First-principles data

transition-state theory on RPBE//r²SCAN+rVV10 gives the etch step (*O)2SiF2 + Cl(g) → (*O)SiClF2 + *O• (Cl• breaking the Si-O back bond, from the Si side) on α-quartz SiO2(0001) carrying 9.7 F per nm² (1.44 nm² cell) (remark: r2SCAN+rVV10 missed its lab check on barriers; semilocal DFT tends to lower or remove radicals' barriers; without the halogen atom's spin-orbit coupling) a log10 of the rate per empty site in s⁻¹ for gas-phase reactant at 1 Torr crossing the barrier at 25 °C of -18.3, a log10 of the rate per empty site in s⁻¹ for gas-phase reactant at 1 Torr crossing the barrier at 250 °C of -8.5 and a log10 of the rate per empty site in s⁻¹ for gas-phase reactant at 1 Torr crossing the barrier at 600 °C of -3.2.